DFT results

crystal	space group	functional	remark	result
TaPd$_{3}$	Pmmn	GGA-PBEsol	-	near-Fermi-level density of states (DOS, window half-width ≈ 0.2 eV) 0.529 states/eV per atom; arithmetic mean of the Voigt and Reuss shear moduli 83.42 GPa; E$_{VRH}$ 223.9 GPa; Poisson's ratio ν$_{H}$ in the Hill approximation 0.342; longitudinal wave speed c$_{L}$ in a polycrystal 5.002 km/s; v$_{t}$ (polycrystal) 2.451 km/s
Li$_{2}$TeIBr$_{5}$	Cm	SCAN	doubtful: it includes the strain energy of another functional's geometry	E$_{form}$ -1.1 eV per atom
Rb$_{2}$ZrCl$_{4}$Br$_{2}$	I4/m	LDA	without LO-TO splitting	highest-frequency Γ mode without LO–TO splitting 316 cm⁻¹
Cd$_{2}$SnPbPSb$_{3}$	P1	GGA-PBEsol	-	E$_{form}$ 0.1 eV per atom